DFT results

PBEsol run on gallium(III) nitride (GaN), biaxially strained by +3.6% in the (11-20) plane finished: computed E_gap = 1.3 eV [observed: unstrained GaN (2H, P63mc): band gap 3.44 eV (direct)]
PBE+D3(BJ) run on trigonal TaMoSe3Te in P3m1 finished: ρ_calc = 8.214 g/cm³, average nearest-neighbor distance = 2.597 Å, lattice parameter a = 3.401 Å, unit cell dimension c = 12.94 Å, mean Ta-site bond distance (CN = 6) = 2.674 Å
PBE+D3(BJ) run on La5Pb3Cl in P63/mcm (remark: doubtful: it includes the strain energy of another functional's geometry) finished: E_form = -1.0 eV atom⁻¹
LDA run on orthorhombic TiMoCSn in Pmm2, pressurized to 3 GPa finished: V/N = 16 Å³ per atom
PET-OMAD-S (machine-learned potential) run on orthorhombic Cd2HgS2Se in Imm2 finished: V/N = 26 Å³ per atom
LDA run on WO2Cl in P4/mmm, -0.8% biaxial strain in the (001) plane finished: ρ_calc = 6.323 g/cm³, average nearest-neighbor distance = 1.991 Å
MACE-MPA-0 (machine-learned potential) run on RbLaSn2O6 in P4/mmm finished: V/N = 14 Å³ per atom
r2SCAN run on TaCo6Ge6 in P6/mmm finished: computed E_gap = 0.0 eV